Calculated properties

Crystal  Space group  System  Method  Remark  Result  experimental value
Ni5AlSe2  -  neutral Ni-on-Al antisite in a sheet, 32-atom cell  PBEsol  -  average DOS within approximately ±0.4 eV of the Fermi level 0.764 states/eV per atom; spin polarisation near the Fermi level -12.90 %; max. atomic spin moment m_s 0.840 μB  -
Cu2VSe3S  Cm  -  r2SCAN+D3(BJ)  -  calculated E_gap 0.00 eV  -
Ti2Sn  P63/mmc  Al substituting for Sn, 1 in 12  PBEsol  doubtful: the average over energy may be far from the value at the Fermi level itself, and can even change the other way  average DOS within approximately ±0.4 eV of the Fermi level 0.923 states/eV per atom  -
rhombohedral Y8PSe4S3  R-3m  neutral interstitial carbon (C_i), 32 atoms per supercell  r2SCAN  -  average DOS within approximately ±0.4 eV of the Fermi level 0.353 states/eV per atom  -
orthorhombic NbLa3O7  Cmcm  bismuth atom occupying a niobium lattice site (Bi_Nb), site fraction 1/4  HSE06  -  calculated largest eigenvalue gap in the neighborhood of the Fermi level 3.837 eV; calculated HOMO-LUMO energy gap ΔE_HL 3.837 eV  undoped NbLa3O7 (phase not stated): band gap 3.9 eV (powder)
Ca3Bi3As2PSeS2  P1  -  PBEsol  -  direction-averaged hole mass m_h (harmonic mean) 0.386 m_0; Voigt–Reuss–Hill shear modulus 34.68 GPa; polycrystalline Young's modulus (Hill) 86.46 GPa; ω_max(Γ) of the simulation cell 251.2 cm^-1; mixing enthalpy with respect to Cm Ca3Bi3As2PS3 and Cm Ca3Bi3As2PSe3 2.406 meV per atom; ν_H 0.247  -
Cd3S2Se  Cc  (010) surface, 7.3 Å film  PBEsol  -  surface energy σ 0.34 J m-2  -
RuIrCo  I4mm  Au substituting for Ru, 1 in 9  r2SCAN  -  length of lattice vector a 2.684 Å; c 10.90 Å; average distance from the impurity site to the 12 nearest atoms 2.711 Å; relative change in mean atomic volume 1.332 %  -
tetragonal AlAu4Ba2Ge3  P-4m2  neutral antisite aluminum on the gold sublattice (Al_Au) (site 3 of 3), 30-atom simulation cell, with respect to the elemental phases  PET-OMAD-S (machine-learned potential)  -  formation energy E_f 0.71 eV  -
orthorhombic Ni4IrCa2Sb3  C222  arsenic atom occupying an antimony lattice site (As_Sb) (4-fold site), site fraction 1/9  PBEsol  -  average DOS within approximately ±0.4 eV of the Fermi level 0.829 states/eV per atom  -
monoclinic ordered SnPtS3.5Te0.5  Cm  neutral sulfur vacancy defect (Vac_S) (site 1 of 5), 24-atom simulation cell, with respect to the elemental phases  LDA  doubtful: it includes the strain energy of another functional's geometry  formation energy E_f 1.89 eV  -
cubic Pt3Co  Pm-3m  lithium atom occupying a platinum lattice site (Li_Pt), site fraction 1/24  r2SCAN  -  average DOS within approximately ±0.4 eV of the Fermi level 0.757 states/eV per atom; spin polarisation near the Fermi level -21.62 %; net spin magnetic moment per cell 23 μB; max. atomic spin moment m_s 2.275 μB  -
tetragonal Ru2HfSi2 (100) surface  I4/mmm  thickness t = 6.1 Å  PBEsol  -  average DOS within approximately ±0.2 eV of the Fermi level 0.598 states/eV per atom  -
rhombohedral ordered Ta1.5Nb1.5Pt (10-10) surface  R32  thickness t = 8.4 Å  PET-OMAD-S (machine-learned potential)  -  surface energy σ 2.67 J m-2  -
tetragonal Pt4Mo  I4/m  -  GAM  doubtful: it includes the strain energy of another functional's geometry  formation energy -0.18 eV per atom  -
cubic AuMg3N  Pm-3m  chlorine atom occupying a nitrogen lattice site (Cl_N), site fraction 1/8  r2SCAN  doubtful  substitutional energy 2.02 eV  -
cubic ordered Zn0.25Cd0.75Se  P-43m  vanadium atom occupying a zinc lattice site, site fraction 1/4  vdW-DF-cx  doubtful: it includes the strain energy of another functional's geometry  substitutional energy 1.38 eV  -
orthorhombic SnHfGe2O8  Imm2  neutral interstitial hydrogen (H_i), 36 atoms per supercell  PBEsol  -  calculated largest eigenvalue gap in the neighborhood of the Fermi level 1.531 eV; calculated HOMO-LUMO energy gap ΔE_HL 0.000 eV  -
monoclinic RhAsTe (010) surface  P2_1/c  thickness t = 12.3 Å  r2SCAN  -  average nearest-neighbour interatomic distance 2.479 Å; film thickness measured between the outermost atomic centers 11.09 Å; shortest nearest-neighbor distance 2.364 Å  -
monoclinic SnPbZn2Te4  P2/m  -  PET-OMAD-S (machine-learned potential)  -  formation energy -0.24 eV per atom  -
trigonal Zn2MgF6 (10-10) surface  P-31m  thickness t = 8.8 Å  r2SCAN+D4  -  IP 8.10 eV  -
orthorhombic AlAg2Ca5  Fmmm  neutral antisite silver on the aluminum sublattice (Ag_Al), 32 atoms per supercell  HSE06  -  average DOS within approximately ±0.4 eV of the Fermi level 0.531 states/eV per atom  -
tetragonal Co2RuW  P4/mmm  neutral cobalt vacancy defect (Vac_Co), 32 atoms per supercell  r2SCAN+rVV10  -  average DOS within approximately ±0.4 eV of the Fermi level 0.791 states/eV per atom  -
MgSc5Pt4  P4/mmm  (110) surface, 9.4 Å film  HSE12s  doubtful: it includes the strain energy of another functional's geometry  surface energy σ 1.23 J m-2  -
W5Si3  C2/c  Ag substituting for W (15-fold site), 1 in 20  HSE12s  -  average DOS within approximately ±0.4 eV of the Fermi level 0.419 states/eV per atom  -
rhombohedral ordered MgSe0.5Te0.5 (11-20) surface  R-3m  thickness t = 12.1 Å  SCAN  -  IP 5.08 eV  -
cubic SnBa3N  Pm-3m  bismuth atom occupying a tin lattice site (Bi_Sn), site fraction 1/8  LDA  -  average DOS within approximately ±0.4 eV of the Fermi level 1.066 states/eV per atom  -
rhombohedral SrGeF6  R-3m  -  HSEsol  -  calculated E_gap 8.13 eV  -
tetragonal Al2NiRhLa (100) surface  P4/nmm  thickness t = 8.5 Å  r2SCAN  -  work function φ 3.76 eV  -
monoclinic Pt5Fe  C2/m  aluminum atom occupying a platinum lattice site (Al_Pt) (site 2 of 3), site fraction 1/40  r2SCAN  -  length of lattice vector a 12.02 Å; cell parameter along the b axis 2.761 Å; c 5.539 Å; average distance from the impurity site to the 12 nearest atoms 2.750 Å; relative change in mean atomic volume -0.146 %  -
CoIn2  I4/mcm  (101) surface, 10.5 Å film  PBEsol  -  work function φ 4.38 eV  -
tetragonal RuNb5  P4/mmm  neutral ruthenium vacancy defect (Vac_Ru), 24 atoms per supercell  HISS  -  average DOS within approximately ±0.4 eV of the Fermi level 0.796 states/eV per atom  -